InGaTe$_3$ (Cc)
functional: G0W0@r2SCAN
offset of the lowest direct bandgap above the fundamental bandgap in one-shot GW before excitonic corrections: 0.00 eV

ZnIn$_2$SnO$_6$ (R3)
functional: G0W0@r2SCAN
offset of the lowest direct bandgap above the fundamental bandgap in one-shot GW before excitonic corrections: 0.06 eV

Ca$_2$Pb$_3$O$_8$ (R-3m)
functional: G0W0@r2SCAN
offset of the lowest direct bandgap above the fundamental bandgap in one-shot GW before excitonic corrections: 0.09 eV